Cd₄SeSTe₂ in #6 by SevenNet-0 (machine-learned potential) -> energy of mixing from Cd2SeTe and Cd2STe in the P3m1 structure -0.999 meV/atom